When surface-bound HN(CH3)2 on aluminum-terminated NiAl(100) is calculated with r2SCAN+rVV10//rev-vdW-DF2 (remark: the same calculation in rev-vdW-DF2 missed its lab check on binding energies), the adsorption free energy in the harmonic approximation at 200 °C and 10 Pa is -0.21 eV, the adsorption free energy in the harmonic approximation at 300 °C and 10 Pa is 0.05 eV and the adsorption free energy in the harmonic approximation at 400 °C and 10 Pa is 0.30 eV.